Calculated properties

hydroxylated bixbyite Y2O3(111), with 3.1 bridging OH per nm², etch step *Y + *OH + HF(g) + HF(g) → *Y-F + HF(g) + H2O(g) (HF turning OH into H2O, with a second HF as the proton's relay), 1.94 nm^2 surface supercell by r²SCAN+rVV10 (remark: the saddle covers only a later part of the step; the saddle may be that of another motion) -> r(Y-F) at the TS, bond formed 2.30 Å, r(F-H) at the TS, bond formed 1.02 Å, r(O-H) at the TS, bond formed 0.96 Å, F–H distance at the saddle point, shorter of two bonds broken by the reaction 1.30 Å, F-H distance at the transition state, a bond that the reaction breaks, longer of two 3.54 Å, length of the shortest of 3 scissile O-Y bonds in the transition-state geometry 2.42 Å